Calculated properties

According to r2SCAN meta-GGA, the W5B4C3(10-12) surface (space group P-6m2) has a surface energy σ of 3.9 J/m². At the HSE06 hybrid DFT level, Ga2SbSe2 (space group R-3m) (remark: without spin-orbit coupling) shows a theoretical band gap of 0.3 eV. According to r2SCAN, quasi-harmonic to first order, FeAlN2 (space group Pna2_1) has a thermodynamic Gruneisen parameter γ_th at T = 300 K from the r2SCAN meta-GGA of 0.66 and a r2SCAN thermal pressure coefficient at 300 K of 1.68 MPa/K. According to r2SCAN+rVV10 with the gap of HSE06, with independent particles, beryllium sulfide (space group P4_2/mnm) has a largest principal refractive index in the long-wavelength limit of 2.20 and a WDD single-effective-oscillator energy E_o of 8.6 eV. At the r2SCAN meta-GGA level, alpha-LiSiON shows a bulk modulus B_0 of 112 GPa. According to r2SCAN+DMFT at 600 K with no U on the anions, HfTi3N5 (space group Cm) has a DMFT optical spectral weight below 0.5 eV relative to band theory of 95 %, a visible light transmittance of a 10 nm metal film (DMFT) of 59 %, a flat-surface solar absorptivity calculated by DMFT of 66 %, a DMFT absorption coefficient at 5000 nm of 25.1 per μm, a DMFT-calculated reflectivity R at λ = 5000 nm of 87 % and a paramagnetic gap from the DMFT optics calculation of 0.0 eV. According to r2SCAN+rVV10, AgAlSnSe4 (space group I-4) has a modulus of rigidity of 16 GPa and a Young's modulus of 41 GPa. According to r2SCAN meta-GGA, Cu2AuVSe4 (space group P3_1) has a bulk modulus B_0 of 37 GPa. According to DFT (PBEsol), Ba2HfNbO6 (space group Fm-3m) has a magnetic moment per atom of 0.0 Bohr magnetons per atom. At the r2SCANh, of the electrons alone, at long wavelengths level, Mg2Ga2(CN2)5 (space group C2/m) shows a birefringence magnitude of 0.594 and a refr. index of 1.918. At the r2SCAN meta-GGA level, Be2AlF7 (space group P312) (temperature: 300, grain: 20) shows a c-axis lattice thermal conductivity at 300 K from the Boltzmann transport equation with r2SCAN of 9.22 W/(m·K). According to HSE06 hybrid DFT, Ag2HgSnS4 (space group I-42m) has a theoretical minimum direct energy gap of 0.95 eV. Experimentally, Ag2HgSnS4 (wurtzite-stannite, Pmn21) has a band gap of 1.32 eV. According to r2SCAN meta-GGA, NaIO3 (space group R3c) (temperature: 300) has a c-axis lattice thermal conductivity at 300 K from the Boltzmann transport equation with r2SCAN of 1.21 W/(m·K). According to r2SCAN meta-GGA, the Ba3Y4O9(10-13) surface (space group P6_322) (remark: may be polar) has a surface energy σ of 1.1 J/m². At the PBE0 level, Ca3Si2O4(CN2)3 (space group P-31m) shows a theoretical band gap of 5.5 eV. According to r2SCAN meta-GGA, Al2SnO5 (space group P2/m) has a theoretical density of 4.02 g cm⁻³, a formation energy ΔE_cp relative to the most competing phases of 99 meV per atom and a crystal binding energy relative to isolated atoms of 5.73 eV per atom. At the r2SCAN meta-GGA level, IrBe2 (space group I4/mmm) shows a formation energy ΔE_cp relative to the most competing phases of 46 meV per atom and a D(E_F) of 0.19 per eV per atom. According to r2SCAN+U, Cu2ScO4 (space group C2/c) has a Λ_50 (r2SCAN+U phonon BTE, 300 K) of 44.5 nm and a four-phonon contribution to the total scattering rate of heat-carrying phonons at 300 K (BTE, r2SCAN+U) of 3.1 %. At the r2SCAN's bands fitted to HSE06's (with spin-orbit coupling) level, cadmium telluride (space group P6_422) shows a HSE06 band gap of the underlying bands, including spin–orbit coupling of 0.81 eV. According to r2SCAN+rVV10, Hg2CdZnS4 (space group I-4) has a theoretical density of 6.19 g cm⁻³, a formation energy ΔE_cp relative to the most competing phases of 28 meV per atom and a crystal binding energy relative to isolated atoms of 2.63 eV per atom. At the r2SCAN+rVV10 level, Ba3N (space group P6_3/mcm) shows an atomic volume of 45 Å3/atom. At the r2SCAN meta-GGA level, the BaCa2O3(10-12) surface (space group P-3m1) shows a surface energy σ of 0.5 J/m². At the r2SCAN+rVV10 level, BeInAlS4 (space group I-4) shows a modulus of rigidity of 30 GPa and a Young's modulus of 76 GPa. According to r2SCAN meta-GGA, AcCoC2 (space group P4_1) has a theoretical density of 8.86 g cm⁻³, a formation energy ΔE_cp relative to the most competing phases of 19 meV per atom and a crystal binding energy relative to isolated atoms of 6.05 eV per atom.